{"compound": "NiAs-type nickel bismuthide", "lab value": "formation enthalpy = -7.8 kJ/mol", "method": "GGA-PBE", "ΔH_f [eV/atom]": 0.0}
{"compound": "AgTi2Si2N5", "space_group": "P-3m1", "method": "r2SCAN+rVV10", "ΔH_f [eV/atom]": -1.3}
{"compound": "Mg2CdMoO6", "space_group": "R3", "method": "r2SCAN meta-GGA", "ΔH_f [eV/atom]": -2.3}
{"compound": "Ag2CaGeS4", "space_group": "I222", "method": "r2SCAN meta-GGA", "ΔH_f [eV/atom]": -0.8}
{"compound": "KClF2", "space_group": "R-3m", "method": "HSE06 hybrid DFT", "ΔH_f [eV/atom]": -1.6}
{"compound": "Ag2HgBr4 (silver tetrabromomercurate(II))", "space_group": "P-42m", "method": "r2SCAN meta-GGA", "ΔH_f [eV/atom]": -0.5}
{"compound": "La3MgTa5O18", "space_group": "P321", "method": "GGA-PBEsol", "ΔH_f [eV/atom]": -3.1}
{"compound": "KTl2GaF6", "space_group": "Fm-3m", "method": "r2SCAN meta-GGA", "ΔH_f [eV/atom]": -2.6}